DFT results

gas-phase dissociation WO2(NEtMe)2⁺ → WO2(NEtMe)⁺ (rearranged) + NEtMe / ωB97M-V//ωB97X-D3(BJ) (remark: not checked against measurements) / reaction energy for dissociation at 0 K: 3.85 eV
gas-phase dissociation SeH(OtBu)⁻ → Se(OtBu) + H⁻ / ωB97M-V//ωB97X-D3(BJ) (remark: not checked against measurements) / reaction energy for dissociation at 0 K: 2.75 eV
cleavage of free WF₅(SH)⁺ into WF₄(SH) and F with the charge retained on the F fragment / ωB97M-V//ωB97X-D3(BJ) (remark: not checked against measurements) / reaction energy for dissociation at 0 K: 11.51 eV
gas-phase dissociation YMe2(OH)⁺ → YMe2 + OH⁺ / ωB97M-V//ωB97X-D3(BJ) (remark: not checked against measurements) / reaction energy for dissociation at 0 K: 10.71 eV
the gas-phase dissociation ReF6⁺ → ReF5⁺ + F / ωB97M-V//ωB97X-D3(BJ) (remark: not checked against measurements) / reaction energy for dissociation at 0 K: 3.04 eV
dissociation of Sc(SH)⁺ into Sc⁺ and SH in the gas phase / ωB97M-V//ωB97X-D3(BJ) (remark: not checked against measurements) / reaction energy for dissociation at 0 K: 3.34 eV
gas-phase bond cleavage in WF₃Cl₃⁻ yielding WF₃Cl₂ + Cl⁻ / ωB97M-V//ωB97X-D3(BJ) (remark: not checked against measurements) / reaction energy for dissociation at 0 K: 3.03 eV
the gas-phase dissociation SiI(OMe)⁻ → Si(OMe)⁻ + I / ωB97M-V//ωB97X-D3(BJ) (remark: not checked against measurements) / reaction energy for dissociation at 0 K: 3.52 eV
the gas-phase dissociation TaCl4(OtBu)⁺ → TaCl3(OtBu) + Cl⁺ / ωB97M-V//ωB97X-D3(BJ) (remark: not checked against measurements) / reaction energy for dissociation at 0 K: 7.27 eV
gas-phase dissociation c-C3F6⁻ → C3F5 (SMILES F[C]1C(F)(F)C1(F)F) + F⁻, parent molecule: hexafluorocyclopropane / ωB97M-V//ωB97X-D3(BJ) (remark: not checked against measurements) / reaction energy for dissociation at 0 K: 1.91 eV
the gas-phase dissociation H2O⁺ → OH + H⁺ / ωB97M-V//ωB97X-D3(BJ) (remark: not checked against measurements) / reaction energy for dissociation at 0 K: 5.97 eV
gas-phase dissociation SiCl3(NHtBu)⁻ → SiCl3⁻ + NHtBu / ωB97M-V//ωB97X-D3(BJ) (remark: not checked against measurements) / reaction energy for dissociation at 0 K: 1.72 eV